Computed values

G0W0 from r2SCAN run on BaSrBiZnO6 (F-43m, no. 216) finished: Fermi-level band narrowing in r2SCAN-based single-shot GW = 0.00 %, G0W0 occupied bandwidth (r2SCAN starting point) = 5.82 eV, quasiparticle residue Z_F at the Fermi surface in G₀W₀ starting from r2SCAN = 0.53
Boltzmann equation in PET-OMat, on a structure that the potential relaxed and DFT didn't run on BaCuGe2O6 (Pbca, no. 61), temperature: 300 finished: Tr(κ_L)/3 at 300 K (BTE, ML interatomic potential) = 1.27 W/(m K), lattice thermal conductivity along the most conductive direction at 300 K from the Boltzmann transport equation with a machine-learned potential = 1.52 W/(m K), min. principal κ_L (300 K, BTE, MLIP) = 1.03 W/(m K), ratio of largest to smallest principal lattice thermal conductivity at 300 K from the phonon Boltzmann equation with a machine-learnt potential = 1.48, MLIP-BTE average κ_lat at 300 K with no isotope scattering = 1.27 W/(m K), mean relative phonon linewidth at 300 K (BTE, machine-learning potential) = 3.64 %
r2SCAN meta-GGA run on Zr10Co5Ir4CuSn2Bi8 (P2) finished: net magnetization = 0.00 μB/atom
r2SCAN meta-GGA run on MnOs (Pm-3m) finished: volume = 13.5 A^3/atom